First-principles data

* AlLaSi (I-4m2, No. 119): r²SCAN nearest-neighbour Si–Si distance 2.37 angstrom, shortest Al–Si distance 2.49 angstrom, shortest La–Al distance 3.24 angstrom, shortest La–Si distance 3.29 angstrom
* Cd3Na3O8Ru (R-3m, No. 166): r²SCAN shortest Ru–O distance 1.91 angstrom, shortest Cd–O distance 2.19 angstrom, shortest Na–O distance 2.36 angstrom
* CaLaNi4Sn2 (P-6m2, No. 187): r²SCAN shortest Ni–Sn distance 2.53 angstrom, shortest La–Ni distance 2.80 angstrom, shortest Ca–Ni distance 2.85 angstrom
* Au15Sb2Sr2 (R-3m, No. 166): r²SCAN nearest-neighbour Au–Au distance 2.79 angstrom, nearest-neighbour Sb–Sb distance 2.87 angstrom, shortest Sr–Au distance 3.30 angstrom